At the GGA-PBEsol level, a neutral arsenic-on-palladium antisite defect (As_{Pd}) (14-fold site) in triclinic Pd3As (P1, triclinic) (32-atom cell) shows a mean density of states in a window of roughly ±0.4 eV centred on EF of 0.415 states/eV per atom.
At the GGA-PBEsol level, a (11-20)-oriented surface of rhombohedral Ru2CoNi (R-3m, rhombohedral) (3.9 Å film) (remark: doubtful: the cells may be in different spin or electronic states, so their differences needn't come from the stated change) shows a net magnetic moment μ of 0.40 μB per atom.
At the MACE-MPA-0 (machine-learned potential) level, triclinic BaSrCu2O4 (P-1, triclinic) shows a ΔHf of -1.80 eV atom⁻¹.
According to BEEF-vdW, a (110)-oriented surface of tetragonal Co5InAl4 (P4/mmm, tetragonal) (4.0 Å film) has a net magnetic moment μ of 0.42 μB per atom.